First-principles data

The reaction OH* + N2H4 → NHNH2* + H2O (surface group's replacement) on hydroxylated hexagonal La2O3(0001), with 10.0 OH per nm² (1.20 nm² cell) was studied in rev-vdW-DF2//r²SCAN+rVV10 (remark: not checked against measurements; the barrier may be largely the molecule's release from another site; the saddle may be that of another motion), where its E$_{a}$ from the adsorbed state equals 1.08 eV, its apparent barrier referenced to separated reactants equals 0.33 eV, its reverse activation energy from the adsorbed products equals 0.07 eV and its energetic span δE, max(E$_{j}$ − E$_{i}$) with state j after state i, desorption included equals 1.51 eV.

Within HSE06, Ag on Al's site in YAG (Y3Al5O12) (Ia-3d) (on the 16a site with 6 O neighbours at a mean 1.92 Å) is found to have an E$_{ZPL}$ (hole capture, initial charge -2) of 3.58 eV, a lattice relaxation energy for hole capture by the -2 charge state of 1.29 eV, a mean phonon energy ħω for hole capture at q = -2 of 58 meV, a Huang–Rhys factor (lower bound) for hole capture in the -2 charge state of 22.1, a classical energy barrier for hole capture by multiphonon emission at charge -2 of 1.02 eV and a PL band maximum ħω_max for radiative capture of a VBM hole in charge state -2 of 2.29 eV.